DFT results

At the DFT-LDA level, a sheet of alpha-SnSe (Pnma) (2 layers) shows a harmonic mean of the directional hole effective masses of 0.185 m_e.